| Crystal | Case | Theory | Remark | Quadrupole coupling C_Q of ¹⁷O [MHz] |
|---|---|---|---|---|
| amorphous InGaZnO₄ generated with a cooling rate of 270 K/ps | O atom (bonded to 3 In and 1 Ga at 1.90 to 2.46 Å), defect-free, quenched sample 6 | r²SCAN with semicore states | such values missed their lab check; a learned potential made the glass | 2.19 |